DFT results

## hawleyite (cadmium sulfide), Pd_i defect
HSE results
d_min(Pd–S), q = +2: 2.34 angstrom
d_min(Pd–S), q = +1: 2.37 angstrom